Formula, Symmetry, Method, Bulk modulus [GPa]
RbAu4Ga6, P-6m2, PET-OMat-S (machine-learned potential), 61